hexagonal pentaniobium trisilicide, Sb incorporated on the Si sublattice (Sb(Si)), site fraction 1/12
functional: r2SCAN+SOC
density of states within about 0.4 eV of the Fermi energy: 0.567 states/eV per atom